Pd3Se2 [C2/c] | r²SCAN | 4d orbital population per Pd atom (occupied states): 9.2 | normalized first moment of the occupied Pd 4d projected density of states about E_F: -3.08 eV | 4p orbital population per Se atom (occupied states): 4.3 | normalized first moment of the occupied Se 4p projected density of states about E_F: -4.71 eV
LaMnO3 [Pm-3m] | r2SCAN+U | 5d orbital population per La atom (occupied states): 1.1 | normalized first moment of the occupied La 5d projected density of states about E_F: -5.19 eV | 4f orbital population per La atom (occupied states): 0.2 | normalized first moment of the occupied La 4f projected density of states about E_F: -4.19 eV | 3d orbital population per Mn atom (occupied states): 4.9 | normalized first moment of the occupied Mn 3d projected density of states about E_F: -4.81 eV
ZnAuCuPt [Pmmm] | r²SCAN | 3d orbital population per Zn atom (occupied states): 10 | normalized first moment of the occupied Zn 3d projected density of states about E_F: -7.58 eV
Ga4Pt3PdSr2 [P-4m2] | r²SCAN | 4d orbital population per Pd atom (occupied states): 9.4 | normalized first moment of the occupied Pd 4d projected density of states about E_F: -3.36 eV | 5d orbital population per Pt atom (occupied states): 9.1 | normalized first moment of the occupied Pt 5d projected density of states about E_F: -3.54 eV | 4s orbital population per Ga atom (occupied states): 1.3 | normalized first moment of the occupied Ga 4s projected density of states about E_F: -6.66 eV
C24H24Cl6Sb [P-1] | r2SCAN+rVV10 | 3p orbital population per Cl atom (occupied states): 5.4 | normalized first moment of the occupied Cl 3p projected density of states about E_F: -3.02 eV
Ga7Pd12Y2 [P-3] | r²SCAN | 4d orbital population per Y atom (occupied states): 1.8 | normalized first moment of the occupied Y 4d projected density of states about E_F: -2.72 eV | 4d orbital population per Pd atom (occupied states): 9.3 | normalized first moment of the occupied Pd 4d projected density of states about E_F: -3.29 eV | 4s orbital population per Ga atom (occupied states): 1.2 | normalized first moment of the occupied Ga 4s projected density of states about E_F: -7.01 eV
NiCoY2Si4 [Amm2] | r²SCAN | 4d orbital population per Y atom (occupied states): 2.3 | normalized first moment of the occupied Y 4d projected density of states about E_F: -2.88 eV | 3d orbital population per Co atom (occupied states): 8.1 | normalized first moment of the occupied Co 3d projected density of states about E_F: -1.84 eV | 3d orbital population per Ni atom (occupied states): 8.9 | normalized first moment of the occupied Ni 3d projected density of states about E_F: -2.62 eV
Sc2V3O8 [P-1] | r2SCAN+U | 3d orbital population per Sc atom (occupied states): 1.1 | occupied Sc 3d band center relative to the valence band maximum: -4.63 eV | 3d orbital population per V atom (occupied states): 3.1 | occupied V 3d band center relative to the valence band maximum: -2.92 eV | 2p orbital population per O atom (occupied states): 5.0 | occupied O 2p band center relative to the valence band maximum: -4.26 eV
C24H20CdN10O6 [P-1] | r2SCAN+rVV10 | 4d orbital population per Cd atom (occupied states): 9.9 | occupied Cd 4d band center relative to the valence band maximum: -6.85 eV | 2p orbital population per C atom (occupied states): 2.5 | occupied C 2p band center relative to the valence band maximum: -5.28 eV | 2p orbital population per O atom (occupied states): 4.7 | occupied O 2p band center relative to the valence band maximum: -3.58 eV
Sn3Zr2 [C2/m] | r²SCAN | 4d orbital population per Zr atom (occupied states): 3.2 | normalized first moment of the occupied Zr 4d projected density of states about E_F: -1.93 eV | 5s orbital population per Sn atom (occupied states): 1.4 | normalized first moment of the occupied Sn 5s projected density of states about E_F: -7.57 eV | 5p orbital population per Sn atom (occupied states): 2.6 | normalized first moment of the occupied Sn 5p projected density of states about E_F: -3.13 eV
Ga2InTe4 [I-42m] | r2SCAN+rVV10 | 5s orbital population per In atom (occupied states): 1.1 | normalized first moment of the occupied In 5s projected density of states about E_F: -7.24 eV | 5p orbital population per In atom (occupied states): 1.7 | 4s orbital population per Ga atom (occupied states): 1.3 | normalized first moment of the occupied Ga 4s projected density of states about E_F: -7.30 eV | 4p orbital population per Ga atom (occupied states): 1.8
Al5Ga6Ag [C2/m] | r²SCAN | 3p orbital population per Al atom (occupied states): 1.9 | normalized first moment of the occupied Al 3p projected density of states about E_F: -4.71 eV
Zn6Au5Ag [Cmmm] | r²SCAN | 4d orbital population per Ag atom (occupied states): 9.9 | normalized first moment of the occupied Ag 4d projected density of states about E_F: -5.40 eV | 5d orbital population per Au atom (occupied states): 9.8 | normalized first moment of the occupied Au 5d projected density of states about E_F: -5.16 eV | 3d orbital population per Zn atom (occupied states): 10 | normalized first moment of the occupied Zn 3d projected density of states about E_F: -7.92 eV
Co4La8Ba [I4/m] | r²SCAN | 3d orbital population per Co atom (occupied states): 8.0 | normalized first moment of the occupied Co 3d projected density of states about E_F: -1.68 eV
W2Ta [C2/m] | r²SCAN | 5d orbital population per Ta atom (occupied states): 4.0 | normalized first moment of the occupied Ta 5d projected density of states about E_F: -2.25 eV | 5d orbital population per W atom (occupied states): 5.0 | normalized first moment of the occupied W 5d projected density of states about E_F: -2.51 eV
La5O4F7 [C2] | r²SCAN | 2p orbital population per F atom (occupied states): 5.5 | occupied F 2p band center relative to the valence band maximum: -3.57 eV
Dy2S3 [Pnma] | r²SCAN | 5d orbital population per Dy atom (occupied states): 1.8 | 3p orbital population per S atom (occupied states): 4.7 | occupied S 3p band center relative to the valence band maximum: -2.31 eV
K2ZrV2O8 [P-3] | r²SCAN | 2p orbital population per O atom (occupied states): 4.9 | occupied O 2p band center relative to the valence band maximum: -1.66 eV
Ag2Pd [C2/m] | r²SCAN | 4d orbital population per Pd atom (occupied states): 9.5 | normalized first moment of the occupied Pd 4d projected density of states about E_F: -2.13 eV | 4d orbital population per Ag atom (occupied states): 9.9 | normalized first moment of the occupied Ag 4d projected density of states about E_F: -4.58 eV
Hf2ZrNi2Pd2As4 [Pm] | r²SCAN | 4d orbital population per Pd atom (occupied states): 9.2 | normalized first moment of the occupied Pd 4d projected density of states about E_F: -3.74 eV | 4s orbital population per As atom (occupied states): 1.5 | normalized first moment of the occupied As 4s projected density of states about E_F: -12.25 eV | 4p orbital population per As atom (occupied states): 3.8 | normalized first moment of the occupied As 4p projected density of states about E_F: -4.39 eV
WAl4 [Cm] | r²SCAN | 5d orbital population per W atom (occupied states): 5.5 | normalized first moment of the occupied W 5d projected density of states about E_F: -2.09 eV | 3p orbital population per Al atom (occupied states): 2.1 | normalized first moment of the occupied Al 3p projected density of states about E_F: -3.85 eV
C7H12ClO6P [P-1] | r2SCAN+rVV10 | 2p orbital population per O atom (occupied states): 4.5 | occupied O 2p band center relative to the valence band maximum: -3.49 eV | 3p orbital population per Cl atom (occupied states): 5.1 | occupied Cl 3p band center relative to the valence band maximum: -2.42 eV
GaNi8P2 [P-1] | r²SCAN | 3p orbital population per P atom (occupied states): 3.8 | normalized first moment of the occupied P 3p projected density of states about E_F: -5.85 eV
Mo4YbK5O16 [C2/c] | r²SCAN | 4d orbital population per Mo atom (occupied states): 3.4 | occupied Mo 4d band center relative to the valence band maximum: -3.61 eV | 2p orbital population per O atom (occupied states): 4.8 | occupied O 2p band center relative to the valence band maximum: -1.92 eV